Simulation summary

PET-MAD-S 1.6 (machine-learned potential) gives a neutral missing Ag atom (VAg) in Ag1 Cu4 Ti3 (space group Pmm2) (32-site supercell, all Δμ = 0 relative to the elemental phases) a defect formation energy of 0.99 eV.
vdW-DF2 gives a substitutional Cr impurity at the Si site (CrSi) in orthorhombic copper zinc silicon selenide (1 of 4 replaced) a theoretical electronic gap between occupied and empty levels of 0.145 eV.
HSE06 predicts that a (100) slab of Ba1 Se4 Ti1 Zn1 (~12 Å thick, indexed on the ordered crystal's axes, outermost Se replaced by Te) has an EA of 3.90 eV.
B1WC predicts that Sr5Ca3Ni2S12 (space group R32) (remark: doubtful: it includes the strain energy of another functional's geometry) has a mixing energy relative to Ca4NiS6 and Sr4NiS6 in the R-3c structure of 19.12 meV per atom.
r2SCAN+D3(BJ)-ATM gives the (11-20) ordered Mg0.25Cd0.75S0.5Se0.5 surface (space group R3m) (10.5 Å thick layer) an ionization potential of 6.05 eV.
r2SCAN predicts that a neutral Nb-on-W antisite (next to 4 Mo, 2 Nb and 2 W) in Nb3W3Mo2 (space group Immm) (32-atom cell) has an average outward displacement of the defect's nearest neighbors of 0.018 angstrom and a largest displacement of a host atom of 0.022 angstrom.
r2SCAN predicts that the (110) wolframite nickel tungsten oxide surface (7.1 Å thick layer) (remark: not the ground state) has an EA of 6.11 eV.
HSE06 gives the (11-20) surface of RaCd2P2 (space group P-3m1) (8.8 Å film) a γ_surf of 0.57 J/m^2.
PBEsol predicts that a substitutional Be atom (BeCu) in Cu (copper) (1.85% Be-doped) has a density of electronic states g(E) within roughly 0.4 eV on either side of the Fermi level of 0.297 states/eV per atom.
PBEsol gives CaLaCuTe3 (space group P21/m) a bulk modulus K of 37 GPa.
HSE06 gives the (110) surface of VNi2Zn (space group P4/mmm) (5.4 Å film) a theoretical band-gap energy of 0.00 eV.
r2SCAN gives a (001) slab of Ag5 Sc6 Sn1 (~7 Å thick ({110} of the parent cubic lattice), outermost Ag replaced by Mg) a density of electronic states g(E) within roughly 0.2 eV on either side of the Fermi level of 1.290 states/eV per atom.
DD-r2SCANH gives MgZn7S7Se (space group P3m1) a theoretical largest E_g near the Fermi energy of 3.434 eV and a theoretical electronic gap between occupied and empty levels of 3.434 eV.
optB88-vdW predicts that a (11-20) slab of B4 Ca1 Nb1 (~8 Å thick) has a WF of 3.77 eV.
EV93 predicts that In1 K1 O2 (space group R-3m) has a theoretical largest E_g near the Fermi energy of 2.788 eV and a theoretical electronic gap between occupied and empty levels of 2.788 eV.
r2SCAN+rVV10 gives a substitutional In impurity at the Si site (InSi) in Cu2 Hg1 S2 Se2 Si1 (space group Fmm2) (1 of 4 replaced) a substitution energy of 0.37 eV.